{"compound": "Ga2SbS4", "space_group": "I4/m, No. 87", "system": "(100) surface, 14.4 Å slab", "method": "r2SCAN", "surface energy [J/m2]": 0.19}